A vacancy of N in wurtzite AlN in P63mc (charge 0, spin 1/2, about Cs symmetry, nucleus: N with 4 Al at 1.88 to 1.90 Å, 4.82 Å from the atom with the most spin, mean of 2 alike) was studied in HSE06, where its ¹⁴N principal hyperfine coupling constant (smallest in magnitude) equals 13.4 MHz, its ¹⁴N A-tensor eigenvalue of intermediate magnitude equals 13.5 MHz, its largest-magnitude principal value of the ¹⁴N hyperfine tensor equals 18.1 MHz and its core polarisation term of the ¹⁴N isotropic HFCC equals -1.19 MHz.